r²SCAN predicts that an ordered alloy with Al on 1 of 8 In sites in InP (F-43m) (neutral In7AlP8 cell of symmetry F-43m, in tension along [111], other stresses relaxed) has a distance between the Al-P neighbours that the load stretches most (at 12.5% tensile strain) of 2.715 Å, a distance between the Al-P neighbours that the load stretches most (at 15% tensile strain) of 2.826 Å, a distance between the Al-P neighbours that the load stretches most (at 16.3% tensile strain) of 2.919 Å, a distance between the Al-P neighbours that the load stretches most (at 17.5% tensile strain) of 2.980 Å, a distance between the Al-P neighbours that the load stretches most (at 18.8% tensile strain) of 3.090 Å and a distance between the Al-P neighbours that the load stretches most (at 20% tensile strain) of 3.212 Å.